Calculated properties

* a shorted capacitor of wurtzite Ga0.67Sc0.33N (0001) between Hf(0001) electrodes, 8 cation planes thick, ordered alloy with zigzag chains of the rarer cation, hcp Hf strained to fit the film, single domain: LDA on r2SCAN+rVV10 geometries (remark: not checked against measurements; an interface reacted; rough, as the potential in the film isn't linear) out-of-plane E-field in the film (negative if depolarizing) 2.0 MV/cm
* a shorted capacitor of wurtzite AlN (0001) between Ru(0001) electrodes, 8 cation planes thick, hcp Ru strained to fit the film, abrupt single-domain model, with 1/3 N removed for each outermost cation at its top interface, polarized toward the top interface: r2SCAN+rVV10 (remark: not checked against measurements) normalized out-of-plane polarization P/P_bulk in the middle of the film 94 %
* amorphous Ga-Zn oxide (Ga:Zn = 1:1), Ga atom (bonded to 5 O; 3.37 Å from the defect) at an O vacancy (charge 0; the missing O was bonded to 1 Ga and 3 Zn; nearest metals Zn at 1.6 Å, Ga at 1.6 Å, Zn at 1.8 Å, Ga at 3.0 Å and Zn at 3.0 Å): HSE06 on r2SCAN geometries (remark: such values missed their lab check; a learned potential made the glass) NQCC C_Q for Ga-71 11.3 MHz
* HfZrO4 (Pc, No. 7), antimony on the hafnium site, net spin 0 μB at charge +1 and 1 μB at charge 0: HSE06 (remark: one charge is never the lowest (negative U)) (+1/0) donor level above the valence band 3.59 eV, (+1/0) donor level below the conduction band 2.03 eV
* 1T-SnS2-monolayer-supported Pd6 cluster: r2SCAN+rVV10 (remark: this method missed its lab check; reactions weren't searched for, so a lower one may exist) ΔE (surface-bond-breaking vs lowest-energy intact configuration) -1.24 eV
* hydroxylated wurtzite ZnO(10-10) with 3.0 terminal OH, 3.0 bridging OH and 3.0 H2O per nm², C atom (in C4H12NSi; bonded to 2 H, N and C; one of 2 alike) of the adsorbed product of the step O-H* + SiH2(NEt2)2 → O-SiH2(NEt2)* + HNEt2, coverage 0.75 per nm²: r2SCAN on r2SCAN+rVV10 geometries (remark: the product may have lower forms) Q_Bader of C (ground state) 0.41 e, Bader charge of C with the core hole (hole charge included) -0.72 e, increase in the adsorbate's Bader electron population with the core hole (an overestimate of the charge transfer) 0.09, spread of the C 1s initial-state shifts across like atoms (highest minus lowest) 0.11 eV
* clean (111) surface of copper, O atom (bonded to C; O-C 1.14 Å; one of 2 alike) of intact adsorbed Co2(CO)8, coverage 1.14 per nm²: r2SCAN+rVV10 (remark: at best metastable, as a reacted form is lower) height z (z = 0 at the top heavy atom of the adsorbate-free surface) 5.1 Å
* short-circuited metal-ferroelectric-metal capacitor of P4mm BaTiO3(001) with RuO2-terminated SrRuO3(001) as the metal, 17 cation planes thick, ending in BaO, cubic perovskite SrRuO3 strained to fit the film, abrupt single-domain model, with La in place of all the outermost cations at its top interface, polarized away from the top interface, reached by spontaneous reversal from the opposite polarity: RPBE on r2SCAN+rVV10 geometries (remark: not checked against measurements; sensitive to spin; a band edge is near the Fermi level in r2SCAN+rVV10, so carriers may spill into the film; sensitive to spin in the reference capacitor) shift of the top interface's electron barrier from the stoichiometric interface's (with the stoichiometric capacitor polarized the opposite way) 0.11 eV
* InP (F-43m, No. 216), ordered Te-for-P substitution (1 per 8 P sites), neutral In8P7Te cell of symmetry F-43m, in tension along [111], other stresses relaxed: r2SCAN shortest In–P bond length at peak stress among bonds present in the unstrained crystal 2.55 Å, length of the longest original In–P bond at the stress maximum 3.09 Å, shortest In–Te bond length at peak stress among bonds present in the unstrained crystal 2.89 Å, length of the longest original In–Te bond at the stress maximum 3.27 Å
* clean rutile TiO2 (110) surface, ordered monolayer of the thiol C7H8S (R-SH → RS* + H*, R = benzyl, H* on a surface anion), 5.23 molecules per nm², 2 per cell: BEEF-vdW on rev-vdW-DF2 geometries (remark: not checked against measurements; sensitive to the slab's thickness; not every molecule is bonded to the surface; protons moved, so the layer isn't quite the equation's product) average reaction energy per adsorbate (uncoated surface and gas as reference, negative = favourable) -0.50 eV
* amorphous indium gallium zinc oxide with an atomic ratio of In:Ga:Zn = 3:1:1, O atom (bonded to 1 In and 2 Ga; 2.50 Å from the defect) at an O vacancy with one H 2.7 Å away (charge -1; as H on metal; the missing O was bonded to 2 In and 1 Ga; the metals nearest to the vacant site are In at 1.5 Å, Ga at 1.7 Å, In at 2.9 Å, Zn at 3.2 Å and In at 3.3 Å): LAK on r2SCAN geometries (remark: such values missed their lab check; a learned potential made the glass; metals trap two of the electrons, and in HSE06 such forms are almost never as stable as charge +1; includes a lasting rearrangement of the glass) electric quadrupole coupling constant C_Q of the O-17 nucleus 4.31 MHz
* α-cristobalite SiO2(101) surface with 4.9 single silanol groups per nm², loss peak (mostly the O-H stretch of OH bonded to Hf) in the infrared difference spectrum (after less before, reacting groups only, field normal to the surface, 20 cm-1 line width) of the step O-HfCl2(OH)* + H2O → O-HfCl(OH)2* + HCl (earlier: HfCl4 binds at O-H and loses Cl as HCl, then H2O replaces the grafted group's Cl with OH, releasing HCl), 1.6 nm² cell: r2SCAN+rVV10 (remark: not checked against measurements; the product may have lower forms) decrease in IR intensity per cell (single-line equivalent, matched by peak height) 7.2 km/mol
* W substituting for Ni at the Σ5 (210)[001] symmetric tilt grain boundary in fluorite NiSi2, one solute atom per 1.30 nm²: PBEsol (remark: not checked against measurements; the cut leaves faces that lie above the crystal's plain ones) Rice-Wang change in work of separation per solute atom, solute left in its as-cleaved position (negative if embrittling) 1.24 eV
* amorphous indium gallium zinc oxide with an atomic ratio of In:Ga:Zn = 2:3:1, In atom (bonded to 5 O; 2.89 Å from the defect) at interstitial H (charge +1; as a hydroxyl; nearest metals Ga at 2.3 Å, In at 2.6 Å, In at 2.7 Å, In at 2.9 Å and In at 2.9 Å): r2SCAN (remark: such values missed their lab check, which had only other elements; a learned potential made the glass) quadrupole coupling constant C_Q of ¹¹⁵In 215 MHz, quadrupolar asymmetry 0.79
* amorphous In-Zn oxide (In:Zn = 2:1), O atom (neighbours Zn at 1.92 Å (which has 4 O), Zn at 1.93 Å (4 O), Zn at 1.95 Å (4 O), Zn at 1.99 Å (4 O)), defect-free, quenched sample 3, 1 eV broadening, energy scale calibrated to ZnO's measured peak: r2SCAN with half a core hole (remark: such values missed their lab check; a learned potential made the glass) O K-edge onset energy (σ = 0.25 Mb) 532.73 eV, E_centroid (O K-edge XAS, 528–548 eV) 538.98 eV, O K-edge absorption peak energy (single peak) 535.9 eV
* (0001) face of beta-Si3N4 carrying 6.0 NH2 sites and 6.0 NH sites per nm², band of the rock of CH3 bonded to C (the 2nd highest in wavenumber of 4 such; 4 modes per cell) at the reacting site after the step N-H* + Mo(NtBu)2(NMe2)2 → N-Mo(NtBu)2(NMe2)* + HNMe2, 1.5 nm² cell: PBEsol (remark: not checked against measurements; the product may have lower forms; rough, from few k-points) I_IR per cell (in-plane, x + y) 2.6 km/mol
* gaseous GaH3(NHMe2), name: (dimethylamine)trihydridogallium: binary-encounter-Bethe (BEB) theory on Hartree-Fock orbitals with an ωB97M-V threshold (remark: this method missed its lab check) total electron-impact ionization cross section at the peak 12.1 Å²
* the gas-phase ion-pair formation e⁻ + YCl3(py) → YCl2(py)⁺ (rearranged) + Cl⁻ + e⁻, py: pyridine: PBE0-D3(BJ)//ωB97X-D3(BJ) (remark: not checked against measurements) minimum energy thermochemically required for the reaction at 0 K 7.26 eV
* cubic GaAs, interstitial tantalum, charge +1, spin 1, about C3v symmetry, nucleus: Ta with 4 Ga at 2.52 to 2.70 Å and 6 As at 2.83 to 2.89 Å, part of the defect and with the most spin: r2SCAN on HSE06 geometries spin density integrated over the atom's Voronoi cell 1.223 electrons
* m-HfO2, scandium-lithium pair (Sc_{Hf}–Li_{i}), in its lowest form at each charge: HSE06 (remark: not checked against measurements) V_rel (q = 0) 1.9 Å³, strain derivative of the formation energy in charge state 0 under tensile biaxial strain in the (001) plane -37 meV/%, dE_f/dε (uniaxial stress ∥ [100], tensile ε > 0, q = 0) -36 meV/%
* NbAl3 (I4/mmm, No. 139), D022 structure, in tension along [111], other stresses relaxed: PBEsol (remark: not checked against measurements; in r2SCAN an instability sets in before the peak) engineering strain corresponding to the ideal tensile strength 20 %
* Ru(10-10) with a terrace Cl density of 6.5 per nm², etch step *RuO2 + *Cl → RuO2Cl(g) (the Ru is an adatom, and takes Cl from the terrace), 0.92 nm² cell: rev-vdW-DF2//r2SCAN+rVV10 (remark: not checked against measurements; its electronic state is in doubt; r2SCAN+rVV10's magnetism here may be an artefact; the open-shell product is less sure) ΔE_rxn (to separated products) 5.19 eV, desorption energy of the volatile product 4.97 eV
* reaction Al(C2H5)3* → Al(C2H5)2* + C2H5* on Al-terminated γ-TiAl(110) precovered with 17.5 F per nm², 1.37 nm² cell: RPBE//rev-vdW-DF2 (remark: the layer has a lower arrangement that the search missed; the barrier may be too high, as the path starts above the reactants' lowest state; the surface itself rearranges; the search may have missed a lower arrangement of the layer; may include a further rebuilding of the surface; any barrier to entering the layer is left out) E_a,app (from the gas-phase reactant) 0.79 eV
* polar orthorhombic (Pca21) ZrO2 with Mg on 3.12% of the cation sites and Nb on 6.25% of the cation sites, stress-free, one quasi-random Zr29Nb2MgO64 cell, uniform polarization reversal with the polar and spacer layers swapping roles: r2SCAN+rVV10 mean anion displacement between the two polarization states, relative to the cations 0.564 Å, effective charge of an anion over its travel -1.98 e